DFT results

low-density a-InGaZnO₄ (ρ = 4.75 g/cm³), Zn atom (neighbours O at 1.89, 1.91, 2.04 and 2.12 Å; nearest metal Ga at 3.05 Å; 2.32 Å from the defect) at interstitial H (charge +1; as a hydroxyl; nearest metals Zn at 2.3 Å, Zn at 2.4 Å, In at 2.6 Å, Zn at 2.7 Å and Ga at 2.9 Å)
functional: LAK on r2SCAN geometries
remark: such values missed their lab check; a learned potential made the glass
⁶⁷Zn quadrupolar coupling constant C_Q: 29.8 MHz
η (EFG): 0.46